Calculated properties

Q: What does GGA-PBE give for a nanosheet of WS2 in P63/mmc, No. 194 (1 layer)?
A: The theoretical smallest valence-to-conduction band gap at the same k-point is 1.974 eV.
Experimentally, bulk WS2 (P63/mmc) has a smallest direct gap of 1.98 eV (300 K, A exciton transition energy, exciton binding not added).

Q: What does r²SCAN give for neutral interstitial Zr (Zr_i) in B1 ZrC (54-atom cell)?
A: The average DOS within approximately ±0.4 eV of the Fermi level is 0.185 states/eV per atom.

Task: estimate the rev-vdW-DF2 result for neutral interstitial S (S_i) in 1T-TiS2 in P-3m1, No. 164 (under +1% of biaxial strain in the (0001) plane, 27-atom cell).
Answer: maximum host-atom displacement 1.027 Å

Task: estimate the GGA-PBEsol result for a neutral F vacancy (V_F) (3-fold site) in NaMgF3 in Pnma, No. 62 (40-atom cell).
Answer: total spin moment per cell 1 μ_B and maximum local spin moment 0.019 μ_B

Task: estimate the GGA-PBE result for a neutral P vacancy (V_P) (site 1 of 2) in Ti5CP4 in C2/m, No. 12 (30-atom cell).
Answer: average DOS within approximately ±0.4 eV of the Fermi level 0.537 states/eV per atom

Q: What does GGA-PBE give for Ta2Nb2C3 in R3m, No. 160?
A: The average DOS within approximately ±0.2 eV of the Fermi level is 0.328 states/eV per atom.

Q: What does SevenNet-l3i5 (machine-learned potential) give for Ba3SrF4Cl4 in I4mm, No. 107?
A: The G_VRH is 15.86 GPa, the Hill-averaged Young's modulus is 41.85 GPa, the highest Gamma-point phonon wavenumber of the calculated cell is 283.5 cm⁻¹, the enthalpy of mixing ΔH_mix from the P4/nmm end members SrFCl and BaFCl is 7.639 meV/atom, the ν_VRH is 0.319 and the v_L (polycrystal) is 3.751 km s⁻¹.

Task: estimate the GGA-PBEsol result for the (100) facet of beta-AlGaO3 in C2/m, No. 12 (11.8 Å film).
Answer: electron affinity χ 3.9 eV